Calculated properties

GaLuO3 (space group #185) by r2SCAN meta-GGA → formation energy from the elements -3.00 eV atom⁻¹
CoRu2Ni (space group #187) by DFT (PBE) (remark: doubtful: it includes the strain energy of another functional's geometry) → formation energy from the elements 0.16 eV atom⁻¹
Cd7HgSe8 (space group P3m1) by LAK (remark: doubtful: it includes the strain energy of another functional's geometry) → formation energy from the elements -0.72 eV atom⁻¹
PbHg4SeTe4 (space group R3m) by DFT-LDA → formation energy from the elements -0.12 eV atom⁻¹